DFT results

crystal & case & theory & remark & ε$_{vert}$(+2 → +1) − E$_{VBM}$ of 4H-SiC [eV] & ionic relaxation energy in charge state +1 after a vertical transition from charge state +2 [eV] & ΔQ = (Σ m$_{i}$ ΔR_i²)^½ between charge states +2 and +1 [amu^½ Å] \\
\hline
Si on C's site near the interface of SiO2 on 4H-SiC(11-20) & 6.8 Å into the 4H-SiC from interface 1, at a site bonded to 4 Si & hybrid DFT (HSE06) & one site in one model; one charge is only metastable; this method missed its lab check & 0.14 & 0.36 & 1.2 \\